GGA-PBEsol gives Fe replacing Ir in Rh3Ir3Mo2 (P-6m2) (1 in 9) a substitutional energy of 0.42 eV.
r²SCAN gives Zn replacing Pt in Pt4W (C2/m) (1 in 24) a lattice parameter along the a axis of 8.849 Å, a unit-cell parameter b of 3.897 Å, a c of 6.263 Å, a doped-site bond distance d_avg, averaged over the 12 nearest neighbours of 2.764 Å and a volume change per atom of -0.216 %.